Simulation summary

hexagonal BN, O incorporated on the N sublattice neighboring O incorporated on the N sublattice, experimental lattice parameters, q = +1, S = 1/2, approximately Cs symmetry by r²SCAN on HSE06 geometries → combined contribution of all boron atoms to the net spin magnetisation 0.79 electrons, combined contribution of all nitrogen atoms to the net spin magnetisation 0.10 electrons, combined contribution of all oxygen atoms to the net spin magnetisation 0.10 electrons